First-principles data

Crystal & Space group & System & Theory & Remark & Result \\
\hline
pseudomorphic V on Ir(100) & - & - & r2SCAN+rVV10 & - & lattice mismatch strain with respect to the film's own bcc (100) (positive for a film in tension) -8.9 %; misfit strain εm, fcc (100) reference at equal volume per atom (tensile positive) 2.3 % \\
RuAl & Pm-3m & N migration by the interstitial mechanism, at the highest saddle for diffusion in three dimensions, N next to 2 Ru and 2 Al & r2SCAN & - & energy ħω of the lower of the two N modes transverse to the diffusion path (frozen lattice) 50 meV; higher vibrational energy ħω of N perpendicular to the migration path (host atoms fixed) 102 meV \\
amorphous ternary oxide containing indium and gallium in a mole ratio of 1 to 5 & - & O atom (bonded to 1 In and 2 Ga at 1.84 to 2.39 Å), undefected host, quenched structure no. 2 & r2SCAN with semicore states & such values missed their lab check; a learned potential made the glass & ¹⁷O NMR quadrupolar coupling parameter C_Q 5.73 MHz \\
CoH(PF3)4 adsorbed on Co/Si-terminated CoSi(100) & - & - & rev-vdW-DF2 & - & ΔZPVE on adsorption -0.07 eV; Bader charge on the adsorbate (net) -0.30 e; ΔΦ (after minus before adsorption) at one adsorbate per 1.56 nm² 0.07 eV; highest-frequency harmonic mode of the adsorbate 1097 cm^-1 \\
F on O's site in amorphous Ga-Zn oxide (Ga:Zn = 2:1) & - & at an O site originally bonded to Ga at 1.81 Å, Ga at 1.88 Å, Zn at 1.99 Å, Fermi level at the conduction band minimum, against ½F2 and ½O2 & HSE06 & a learned potential made the glass; not checked against measurements; one site in one model & E_f (q = +1) 0.18 eV; E_f (q = -1) 0.22 eV \\
CO adsorbed on Rh(211) & - & - & optB88-vdW//rev-vdW-DF2 & the same calculation in rev-vdW-DF2 missed its lab check on binding energies & harmonic ΔG_ads at 200 °C, 10 Pa -0.96 eV; harmonic ΔG_ads at 300 °C, 10 Pa -0.73 eV; harmonic ΔG_ads at 400 °C, 10 Pa -0.50 eV \\
gaseous VMe4⁺ & - & singlet, cation of: tetramethylvanadium & ωB97X-D3(BJ) & - & V Hirshfeld charge 0.60 e; sum of Hirshfeld atomic charges within each CH3 ligand 0.10 e \\
Ga2O3 in the amorphous phase & - & O atom (bonded to 3 Ga; 2.70 Å from the defect) at interstitial H (charge -1; as H on metal; nearest metals Ga at 1.6 Å, Ga at 1.9 Å, Ga at 2.8 Å, Ga at 2.9 Å and Ga at 2.9 Å) & LAK on r2SCAN geometries & such values missed their lab check; a learned potential made the glass; usually not the lowest form at this charge & ¹⁷O NMR quadrupolar coupling parameter C_Q 3.76 MHz \\